First-principles data

Task: estimate the WC result for AgMnS2 [P63/mmc].
Answer: reflectance at 589 nm 38.45 %, refractive index at 589 nm 3.155, extinction coefficient at 589 nm 1.800, refractive index at 193 nm 1.402 and extinction coefficient at 193 nm 1.384

Task: estimate the PBEsol result for tetragonal UNi2Si2 [P4/nmm, #129].
Answer: reflectance at 589 nm 53.73 %, refractive index at 589 nm 2.995, extinction coefficient at 589 nm 3.151, refractive index at 193 nm 2.182, extinction coefficient at 193 nm 2.205 and lowest optical phonon at the zone centre (negative if imaginary) 56.60 cm⁻¹

Q: What does optPBE-vdW give for tetragonal TaFeGa5 [P4/mmm, #123] (biaxially strained by -2.25% in the (001) plane)?
A: The reflectance at 589 nm is 50.63 %, the refractive index at 589 nm is 3.207, the extinction coefficient at 589 nm is 2.878, the refractive index at 193 nm is 1.317 and the extinction coefficient at 193 nm is 3.066.

Q: What does r²SCAN give for HfTa4C3N [Cm] (+1% uniaxial strain along [100])?
A: The reflectance at 589 nm is 59.28 %, the refractive index at 589 nm is 3.266 and the refractive index at 193 nm is 2.141.

Q: What does mBJ give for trigonal ZnO [P3m1, #156]?
A: The reflectance at 589 nm is 8.473 %, the refractive index at 589 nm is 1.821, the extinction coefficient at 589 nm is 0.000, the refractive index at 193 nm is 1.800 and the extinction coefficient at 193 nm is 0.240.
In experiments on ZnO (zincite, P63mc), the refractive index is 2.013 (at 589 nm).

Q: What does r²SCAN give for TiIrSi [Pnma]?
A: The reflectance at 589 nm is 51.01 %, the refractive index at 589 nm is 3.651, the extinction coefficient at 589 nm is 2.860, the refractive index at 193 nm is 1.899 and the extinction coefficient at 193 nm is 2.188.

Q: What does PBEsol give for tetragonal LiRuPb2O6 [I4/m, #87]?
A: The reflectance at 589 nm is 44.82 %, the refractive index at 589 nm is 1.839, the extinction coefficient at 589 nm is 2.296, the refractive index at 193 nm is 2.360 and the extinction coefficient at 193 nm is 1.768.

Q: What does TPSS give for Cr [Im-3m] (+0.5% biaxial strain in the (001) plane)?
A: The reflectance at 589 nm is 65.17 %, the refractive index at 589 nm is 4.714, the extinction coefficient at 589 nm is 4.635, the refractive index at 193 nm is 0.851 and the extinction coefficient at 193 nm is 1.909.
In experiments on unstrained Cr (Im-3m), the refractive index is 3.12 (at 550 nm).

Task: estimate the r²SCAN result for cubic MoCl3 [Pm-3m, #221] (pressurized to 0.5 GPa) (remark: doubtful: two programs disagree under PBEsol).
Answer: reflectance at 589 nm 20.43 %, refractive index at 589 nm 0.418, extinction coefficient at 589 nm 0.300 and extinction coefficient at 193 nm 1.484

Task: estimate the PBEsol result for cubic Ag4ZnCdO8 [F-43m, #216] (with the lattice vectors of Cu4ZnCdO8) (remark: doubtful: the cells may be in different spin or electronic states, so their differences needn't come from the stated change).
Answer: reflectance at 589 nm 37.53 %, refractive index at 589 nm 2.859, extinction coefficient at 589 nm 1.848, refractive index at 193 nm 1.129 and extinction coefficient at 193 nm 0.727

Q: What does r²SCAN give for L12 PtNi3 (shear strain of +3.6% between the [110] and [001] directions)?
A: The reflectance at 589 nm is 69.26 %, the refractive index at 589 nm is 2.500, the extinction coefficient at 589 nm is 4.503, the refractive index at 193 nm is 1.339 and the extinction coefficient at 193 nm is 1.660.

Task: estimate the mTASK result for tetragonal Au9ZnGa2 [P4/mmm, #123].
Answer: reflectance at 589 nm 71.16 %, refractive index at 589 nm 1.345, extinction coefficient at 589 nm 3.628, refractive index at 193 nm 1.514 and extinction coefficient at 193 nm 1.591

Task: estimate the r²SCAN result for ScNiAl2 [Cmcm] (+1.2% uniaxial strain along [100]).
Answer: reflectance at 589 nm 54.11 %, refractive index at 589 nm 2.917, extinction coefficient at 589 nm 3.175, refractive index at 193 nm 1.338 and extinction coefficient at 193 nm 2.421

Q: What does PBEsol give for Mo6CoMn2Ni3 [P4mm]?
A: The reflectance at 589 nm is 64.74 %, the refractive index at 589 nm is 3.633, the extinction coefficient at 589 nm is 4.444, the refractive index at 193 nm is 0.825 and the extinction coefficient at 193 nm is 2.533.

Task: estimate the WC result for CuAu-type CuInS2.
Answer: reflectance at 589 nm 25.07 %, refractive index at 589 nm 2.791, extinction coefficient at 589 nm 0.727, refractive index at 193 nm 1.954 and extinction coefficient at 193 nm 1.784
In the lab, CuInS2 (chalcopyrite, I-42d) shows a refractive index of 2.6.

Q: What does TM give for tetragonal Pb3SnSe4 [I4/mmm, #139]?
A: The reflectance at 589 nm is 54.63 %, the refractive index at 589 nm is 5.553, the extinction coefficient at 589 nm is 2.453, the refractive index at 193 nm is 1.286 and the extinction coefficient at 193 nm is 1.458.

Task: estimate the vdW-DF2 result for Cr3Si-type Nb3Si (biaxially strained by -2.4% in the (111) plane).
Answer: reflectance at 589 nm 58.38 %, refractive index at 589 nm 3.923, extinction coefficient at 589 nm 3.670, refractive index at 193 nm 1.838 and extinction coefficient at 193 nm 2.721

Q: What does PBEsol give for Nb5Mo4Co [P4/mmm]?
A: The reflectance at 589 nm is 62.19 %, the refractive index at 589 nm is 3.077, the extinction coefficient at 589 nm is 3.992, the refractive index at 193 nm is 0.865 and the extinction coefficient at 193 nm is 3.020.

Task: estimate the rev-vdW-DF2 result for rhombohedral NbSn2S3Se3 [R3, #146] (pressurized to 4 GPa).
Answer: reflectance at 589 nm 37.26 %, refractive index at 589 nm 3.192, extinction coefficient at 589 nm 1.666, refractive index at 193 nm 1.532 and extinction coefficient at 193 nm 2.410

Task: estimate the PBEsol0 result for orthorhombic CuHg2AlTe4 [Pmn21, #31] (uniaxial strain ∥ [100]: -3%).
Answer: reflectance at 589 nm 30.39 %, refractive index at 589 nm 3.444, extinction coefficient at 589 nm 0.204, refractive index at 193 nm 2.234 and extinction coefficient at 193 nm 2.021

Task: estimate the LAK result for tetragonal Ge5S2SeTe2 [I4mm, #107].
Answer: reflectance at 589 nm 56.67 %, refractive index at 589 nm 3.889, extinction coefficient at 589 nm 3.464, refractive index at 193 nm 0.923 and extinction coefficient at 193 nm 2.056

Q: What does r²SCAN give for orthorhombic AuPdNiGa [Pmmm, #47]?
A: The reflectance at 589 nm is 63.30 %, the refractive index at 589 nm is 2.977, the extinction coefficient at 589 nm is 4.078 and the extinction coefficient at 193 nm is 1.842.

Q: What does HSE06 give for rhombohedral Mn3MoO6 [R-3, #148] (remark: doubtful: the result may have an error that comes from the set-up or the analysis)?
A: The reflectance at 589 nm is 44.68 %, the refractive index at 589 nm is 2.449 and the extinction coefficient at 589 nm is 2.411.

Q: What does PBEsol give for orthorhombic InGa3AsSb3 [Amm2, #38] (with the lattice vectors of InAl3AsSb3)?
A: The reflectance at 589 nm is 43.03 %, the refractive index at 589 nm is 3.897, the refractive index at 193 nm is 0.716 and the extinction coefficient at 193 nm is 2.180.